Simulation summary

Q: What does evGW0@r2SCAN give for InCl (Fm-3m)?
A: The calculated E_gap is 2.16 eV.

Task: estimate the MS2 result for In3P2As (I-4m2, #119) (remark: doubtful: it includes the strain energy of another functional's geometry).
Answer: formation enthalpy -0.24 eV/atom

Task: estimate the PBEsol result for VRu3 (Pm-3m).
Answer: formation enthalpy -0.07 eV/atom

Q: What does PET-OMat-S (machine-learned potential) give for Hf2Fe7 (C2/m)?
A: The bulk modulus B is 147 GPa.

Task: estimate the PBEsol result for NbCo2 (Fd-3m).
Answer: density ρ 9.581 g/cm³, ⟨dNN⟩ 2.481 Å, a-axis lattice constant 6.636 Å and Nb–neighbour distance averaged over the 16 closest atoms 2.782 Å
When it is measured, a = 6.777 Å (MgCu2 type).

Q: What does PBEsol give for Zr4Co3Ga (P4/mmm)?
A: The formation enthalpy is -0.36 eV/atom.

Task: estimate the PBEsol result for MoAsP (Pmc21, #26) (1 + 1 superlattice).
Answer: volume 15.5 Å³/atom

Task: estimate the vdW-DF3-opt2 result for Hf2IrPdSi2 (Pmc21) (1 + 1 superlattice) (remark: doubtful: it includes the strain energy of another functional's geometry).
Answer: formation enthalpy -0.99 eV/atom

Task: estimate the r2SCAN result for Zr4RhFe (I422, #97).
Answer: N(E) within ~0.4 eV of EF 0.995 states/eV per atom

Q: What does TPSS give for SrNiPtGe (P2/m, #10) (1 + 1 superlattice) (remark: doubtful: it includes the strain energy of another functional's geometry)?
A: The formation enthalpy is -0.52 eV/atom.

Task: estimate the PBEsol result for HfZr2N (Cmc21, #36).
Answer: N(E) within ~0.4 eV of EF 0.665 states/eV per atom

Task: estimate the MS0 result for Ti2FeCoNi2GaAl (Pmm2, #25) (1 + 1 superlattice).
Answer: N(E) within ~0.4 eV of EF 0.337 states/eV per atom, spin polarization near the Fermi level 78.52 % and maximum spin magnetic moment on a single atom 1.356 Bohr magnetons

Q: What does HISS give for AgAuCu2Co2Sn2 (Pmmm) (2 + 2 superlattice) (remark: doubtful: the cell isn't fully relaxed)?
A: The calculated E_gap is 0.00 eV.

Q: What does LDA give for ReWTe4 (P-3m1, #164) (2 + 2 superlattice) (remark: doubtful: it includes the strain energy of another functional's geometry)?
A: The formation enthalpy is 0.06 eV/atom.

Q: What does PBEsol give for TaMo2 (Fd-3m, #227)?
A: The calculated E_gap is 0.00 eV.

Task: estimate the PET-OMat-S (machine-learned potential) result for Nb6GeSb (P-4m2) (2 + 2 superlattice).
Answer: formation enthalpy -0.27 eV/atom

Task: estimate the PBEsol result for SrAsH (R3m, #160).
Answer: relative permittivity εr (electronic contribution, averaged over directions) 8.085 and static refractive index n(0) averaged over directions 2.843

Task: estimate the optPBE-vdW result for Cu4TiGeSe3S3 (Cm, #8) (1 + 1 superlattice) (remark: doubtful: it includes the strain energy of another functional's geometry).
Answer: formation enthalpy -0.52 eV/atom

Task: estimate the RPA@r2SCAN result for HfRu2Cu (P4/mmm, #123).
Answer: formation enthalpy -0.20 eV/atom

Q: What does AM05 give for RuSn2 (I4/mcm) (remark: doubtful: it includes the strain energy of another functional's geometry)?
A: The formation enthalpy is -0.18 eV/atom.

Task: estimate the TPSS result for TaNbAu8Ag2 (P4/mmm) (1 + 1 superlattice) (remark: doubtful: it includes the strain energy of another functional's geometry).
Answer: formation enthalpy -0.07 eV/atom

Q: What does PBEsol give for ZrTiNi2Pd2 (Cmmm, #65) (1 + 1 superlattice)?
A: The N(E) within ~0.4 eV of EF is 0.769 states/eV per atom.

Q: What does r2SCAN give for LaPdAlGa (C2/m, #12) (2 + 2 superlattice)?
A: The Ga–neighbour distance averaged over the 3 closest atoms is 2.547 Å and the Al–neighbour distance averaged over the 3 closest atoms is 2.543 Å.

Task: estimate the rev-vdW-DF2 result for NbMoSe4 (R3m, #160) (1 + 1 superlattice).
Answer: N(E) within ~0.4 eV of EF 0.416 states/eV per atom